DFT results

Formula, Method, Remark, Activation energy (E_a) relative to the adsorbed reactant state [eV]
reaction Hf(N(CH3)2)(NH2)(Cp)* → Hf(HN(CH3)2)Cp(NH)* on Hf/N-terminated HfN(100), r²SCAN+rVV10//rev-vdW-DF2, the same calculation in rev-vdW-DF2 missed its lab check, 2.15